DFT results

[r²SCAN+rVV10] germanium-doped ZrO2, monoclinic P21/c polymorph, 6.25% cation-site doping, epitaxially strained to the (111) plane of the polar phase at +2% biaxial strain, in its own lowest-energy orientation, single Zr30Ge2O64 SQS: average transverse effective charge Z*_T of Ge = 4.50 e, average transverse effective charge Z*_T of Zr = 5.31 e, average transverse effective charge Z*_T of O = -2.63 e
[a collision-limit estimate on PBE0-D3(BJ)] gas-phase reaction AlH3(NEtMe2) → AlH3 + NEtMe2 (remark: not checked against measurements): log10 of the upper limit to the high-pressure-limit rate constant (s⁻¹) at 200 °C = 3.1, log10 of the upper limit to the high-pressure-limit rate constant (s⁻¹) at 300 °C = 5.7, log10 of the upper limit to the high-pressure-limit rate constant (s⁻¹) at 400 °C = 7.4